We ran PBE on cubic NaBH4 (F-43m) and found that its D_calc is 1.09 g cm⁻³, its signed distance to the hull of all other phases (positive above) is 11 meV per atom and its cohesion energy is 3.05 eV per atom. In the lab, NaBH4 (Fm-3m) shows a density of 1.07 g/cm³.
We ran r2SCAN on B33 HfNi (Cmcm) and found that its calculated band gap E_g is 0.00 eV.